DFT results

- hydrogenated amorphous silicon carbide (a-SiC:H, 42 at.% H, Si40C44H60 cell), reaction Si-C + CH3OH → Si-OCH3 + H-C of one molecule with one Si-C bond, at one 1.86 Å bond picked as typical, with the attacked Si bonded to 1 H and 3 C, and the leaving C to 4 Si at angles of 95°, 104° and 109° to the bond, before the molecule comes: r2SCAN+rVV10 (remark: the glass is a bond-switching model) net charge on the attacked Si by Bader partitioning 2.76 e, partial charge (Bader) on the leaving C -2.66 e